Simulation summary

With DD-RSH-CAM, we obtain for As on O's site in α-Ga2O3 (R-3c) a distance of the As atom from the lattice site, charge +7 of 2.07 Å.